With PBEsol, we obtain for SnGeSiSe₆ [P2, No. 3] (biaxially strained by +0.8% in the (100) plane) a computed smallest valence-to-conduction band gap at the same k-point of 0.278 eV.
Calculations on EuZrS₂F₂ [P4mm, No. 99] with SevenNet-0 (machine-learned potential) yield a formation energy of -2.54 eV/atom.
With PET-OMat-S (machine-learned potential), we obtain for PtCoNiPdSi₈ [R3m, No. 160] (remark: without LO-TO splitting) a top zone-centre optical mode of 391 cm-1.
Calculations on CsSr2AsCl2 [P-6m2] (+1.5% shear strain between [0001] and [1-100]) with WC yield a computed bandgap energy of 0.48 eV.
Calculations on Ba₃IrMn₂O₉ [R3m, No. 160] with PBE yield a magnetization M of 0.07 μ_B/atom.
With PBE+U, we obtain for Mn₂CrAs₂O₉ [Iba2, No. 45] a magnetization M of 0.00 μ_B/atom.
With SevenNet-0 (machine-learned potential), we obtain for Li₄YTaO₆ [C2, No. 5] a volume per atom of 10.5 Å³/atom.
Calculations on Fe₃Sn [Pm3̄m, No. 221] (keeping the Fe₃Ga lattice) with revTPSS yield a density of states within about 0.2 eV of the Fermi energy of 0.599 states/eV per atom, a Fermi-surface average of v_F of 2.700 10⁵ m/s, a spin polarisation in the vicinity of the Fermi level of -66.15 % and a largest on-site spin moment of 2.101 μB. Experimentally, unstrained Fe3Sn (D0_19, P63/mmc) has an ordered moment of 2.27 μB (for Fe, 77 K).